First-principles data

Within SevenNet-l3i5 (machine-learned potential), Ba₃Zn₂Sn₄ (C2/m) (+2% (001) biaxial strain) is found to have a strain-induced change in total energy of 4.491 meV/atom and an average in-plane normal stress (+ tensile, − compressive) of 1.041 GPa.
C4H2N4S4 (C2/c) was studied in HSE06+D3, where its electron effective mass equals 2.89 m0.
In₂CuSb (Amm2) was studied in OFR2 (remark: doubtful: it includes the strain energy of another functional's geometry), where its enthalpy of formation equals 0.04 eV atom⁻¹.
Within r2SCAN+D3(BJ), CTe2 (P42/mnm) (remark: doubtful: two programs disagree under rVV10) is found to have a hole effective mass (harmonic mean over directions) of 0.813 m0.
Ir7In (Fm-3m) was studied in MACE-MPA-0 (machine-learned potential), where its enthalpy of formation equals 0.05 eV atom⁻¹.
Within revM11, Y₃ScO₆ (R3) ([0001] axis strained uniaxially by +0.8%) is found to have a computed lowest direct band-gap energy E_dir of 11.71 eV.
Within r²SCAN, WMoRu₅Ag (Amm2) (+0.8% (001) biaxial strain) is found to have a lattice parameter a of 4.418 Å, a lattice parameter b of 5.580 Å, a length of lattice vector c of 9.419 Å, a ρ_calc of 12.77 g cm⁻³, an average nearest-neighbor distance of 2.681 Å and a shortest Ru–neighbor distance in the first coordination shell of 2.637 Å.
IrMn (P4/mmm) ((001) plane strained biaxially by +1.5%, remaining dimensions unchanged) was studied in GGA-PBEsol (remark: doubtful), where its magnetocrystalline anisotropy per atom (positive favours an easy axis over an easy plane) equals 0.451 meV/atom and its magnetocrystalline anisotropy energy per unit volume (positive values favor an easy axis) equals 5.536 MJ/m³.
Within GGA-PBEsol, TaNbN (P4/nmm) (remark: without LO-TO splitting) is found to have a maximum zone-center phonon frequency (no LO-TO splitting) of 590 cm⁻¹.
Within r²SCAN, PdAu₄Ag (F-43m) is found to have a DOS within ~0.2 eV of E_F of 0.302 states/eV per atom.
Within r²SCAN, Co2PtNiN (P4/mmm) (at 10 GPa) is found to have a cell volume per atom of 10.4 Å³/atom.
Within r²SCAN, ordered Cs₀.₇₅Na₀.₂₅Se (Immm) is found to have a cell volume per atom of 40.1 Å³/atom.
K2PtC6N6 (P-31m) was studied in r²SCAN, where its electron effective mass equals 4.42 m0.
Within r²SCAN, BiAlO₃ (R3m) is found to have a cell volume per atom of 11.2 Å³/atom.
Within optB88-vdW, BaSrRhGe (R3m) (-2% (0001) biaxial strain) (remark: doubtful) is found to have a mean Fermi speed of 2.416 10⁵ m/s.
Within GGA-PBEsol, NaAuF4 (P4/mmm) is found to have a DOS within ~0.2 eV of E_F of 0.164 states/eV per atom.
MnPd8 (I4/mmm) (spins alternating (101) planes) was studied in HSE (remark: doubtful), where its energy relative to the FM-initialized state equals 135.6 meV per Mn atom.
Within r²SCAN, Ir₃CuZn₄ (Cmmm) is found to have a DOS within ~0.4 eV of E_F of 0.393 states/eV per atom and an E − E(I4/mmm ordering) of -1.858 meV/atom.
Within r²SCAN, Ba₂MnZnO₂SeS (P3m1) (ferromagnetic (0001) planes stacked antiferromagnetically) is found to have a largest single-site spin moment (m_max) of 4.373 μ_B and an energy relative to the FM-initialized state of 0.01 meV per Mn atom.
Within GGA-PBEsol, Cu2HgSiSSe3 (Cm) is found to have a cell volume per atom of 21.3 Å³/atom.
CoPtCu₆ (P-6m2) was studied in rMS-RPBEl, where its cell volume per atom equals 12.1 Å³/atom.
MoRu4Cu (I422) was studied in r²SCAN, where its cell volume per atom equals 14.2 Å³/atom.
Zr₆RuRh (I4/mmm) (-1.2% (001) biaxial strain) was studied in r2SCAN+rVV10, where its DOS within ~0.2 eV of E_F equals 0.894 states/eV per atom, its strain-induced change in total energy equals 3.861 meV/atom and its average in-plane normal stress (+ tensile, − compressive) equals -2.423 GPa.
Within r2SCAN+rVV10, MgSnO3 (P4mm) (on the lattice of MgTiO3) (remark: doubtful) is found to have a hole effective mass (harmonic mean over directions) of 2.099 m0.
C₄H₄I₂ (P-1) was studied in DFT-LDA (remark: doubtful: it includes the strain energy of another functional's geometry), where its enthalpy of formation equals 0.08 eV atom⁻¹.
Within BEEF-vdW, V₃Mo₂Cr₄ (P-3m1) (under 15 GPa) is found to have a DOS within ~0.2 eV of E_F of 0.570 states/eV per atom.
Within DFT-LDA, Ta₂V₂Si₄As₃P (I4mm) is found to have a computed energy gap of 0.00 eV.
Within r²SCAN, Co₃RuNi₄Si₄ (Cc) is found to have a ρ_calc of 7.938 g cm⁻³, an average nearest-neighbor distance of 2.286 Å, a lattice parameter a of 7.346 Å, a lattice parameter b of 10.20 Å, a length of lattice vector c of 7.885 Å and a lattice parameter β (conventional cell) of 117.7 deg.
Within vdW-DF3-opt1, Ru₃Pt₂NiAl₂ (P4/mmm) is found to have a DOS within ~0.2 eV of E_F of 0.925 states/eV per atom.
α-B2O3 (P3121) (+3% uniaxial strain along [0001]) was studied in r²SCAN, where its average strain perpendicular to the loading direction equals -0.133 %.
Within MS0, MgLaNi2Sb2 (P-3m1) is found to have a cell volume per atom of 19.8 Å³/atom.
LaRhTl₄Si₂ (P4/mmm) was studied in HSE, where its cell volume per atom equals 23.7 Å³/atom.